Simulation summary

CaCl2-type PtO2
functional: DFT (r2SCAN)
average volume per atom: 11 Å³/atom

ZrMg2Br6 (No. 156)
functional: r2SCAN+rVV10
average volume per atom: 26 Å³/atom

CaSnB2O6 (No. 167)
functional: DD-r2SCANH with spin-orbit coupling
computed bandgap energy: 7.7 eV

BeMnTa (No. 38), double counting: fixed, kelvin: 600
functional: PBEsol+DMFT at 600 K with a fixed double counting
proportion of states on the magnetic ions at the poorer edge of the DMFT band gap, defined as 0 if the gap is absent or set by a broad band: 0.0 %
mean persistent Mn moment (DMFT): 0.6 μ_B